First-principles data

Q: What does rev-vdW-DF2 give for CH3CH2OH(ads) on C6H6-precovered Mo(110) with a C6H6 areal density of 1.7 × 10^14 cm⁻² (1.75 nm² cell)?
A: The shortest interfacial O–Mo bond, adsorbate O to surface Mo is 2.37 angstrom, the d(C–H) in the adsorbate is 1.10 angstrom, the length of the C–C bond in the adsorbed state is 1.51 angstrom, the d(C–O) in the adsorbate is 1.47 angstrom and the d(O–H) in the adsorbate is 1.00 angstrom.